First-principles data

1. diamond (C), pair made of a sulfur substitutional and a silicon substitutional, charge -1, spin 1/2, about Cs symmetry, nucleus: S with 3 C at 1.72 to 1.97 Å and 1 Si at 1.93 Å, part of the defect, 1.97 Å from the atom with the most spin: PBEsol on HSE06 geometries (remark: the isotropic part lacks core polarization) isotropic ³³S hyperfine coupling a 133 MHz, axial ³³S hyperfine coupling b (A∥ = a + 2b) 20.5 MHz